DFT results

## silicon, defect pair of a substitutional In dopant and a substitutional Ga dopant (In_{Si}–Ga_{Si}), charge -1, spin 1/2, about C3v symmetry, nucleus: Si with 4 Si at 2.34 to 2.36 Å, 6.19 Å from the atom with the most spin, mean of 3 alike
PBEsol on HSE06 geometries results
∫(ρ↑ − ρ↓) dV over the atom's Voronoi cell: 0.025 electrons

## monoclinic HfO2 (P21/c), La on Hf's site next to interstitial H, charge -1, spin 1/2, about C1 symmetry, nucleus: La with 7 O at 2.24 to 2.48 Å and 1 H at 2.83 Å, part of the defect, 3.51 Å from the atom with the most spin
HSE06 hybrid DFT results
remark: this charge is never the stable one
∫(ρ↑ − ρ↓) dV over the atom's Voronoi cell: 0.003 electrons
d-orbital spin population in the atom's PAW sphere: 0.002 electrons

## beta-silicon nitride (P6₃/m), Fe interstitial defect (Feᵢ), charge 0, spin 1, about S6 symmetry, nucleus: Si with 4 N at 1.73 to 1.74 Å, 5.76 Å from the atom with the most spin, mean of 6 alike
PBEsol on HSE06 geometries results
∫(ρ↑ − ρ↓) dV over the atom's Voronoi cell: -0.001 electrons

## low quartz (silica), defect pair of a native O interstitial and a P-on-Si substitution (Oᵢ–P_{Si}), charge 0, spin 1/2, about C2 symmetry, nucleus: P with 5 O at 1.57 to 1.65 Å, part of the defect, 1.57 Å from the atom with the most spin
PBEsol on HSE06 geometries results
∫(ρ↑ − ρ↓) dV over the atom's Voronoi cell: -0.019 electrons

## 4H-SiC (P63mc), B on C's site next to F on C's site, 4H polytype, charge +1, spin 1/2, on the quasi-cubic site of C and the quasi-cubic site of C, about C1 symmetry, nucleus: Si with 2 C at 1.83 to 1.84 Å and 1 B at 1.87 Å, 3.42 Å from the atom with the most spin
r²SCAN on HSE06 geometries results
remark: this charge is never the stable one
∫(ρ↑ − ρ↓) dV over the atom's Voronoi cell: 0.153 electrons

## sinoite (disilicon dinitride oxide), defect pair of a N-site vacancy and O on the N site (V_{N}–O_{N}), charge +1, spin 1/2, about C1 symmetry, nucleus: Si with 1 O at 1.62 Å and 3 N at 1.71 to 1.73 Å, 3.0 Å from the atom with the most spin
r²SCAN on HSE06 geometries results
remark: this charge is never the stable one
∫(ρ↑ − ρ↓) dV over the atom's Voronoi cell: 0.007 electrons

## zinc-blende SiGe, C interstitial defect (Cᵢ), an ordered alloy, charge -1, spin 1/2, about Cs symmetry, nucleus: Si with 4 Ge at 2.38 to 2.40 Å, 5.74 Å from the atom with the most spin, mean of 4 alike
r²SCAN on HSE06 geometries results
∫(ρ↑ − ρ↓) dV over the atom's Voronoi cell: 0.015 electrons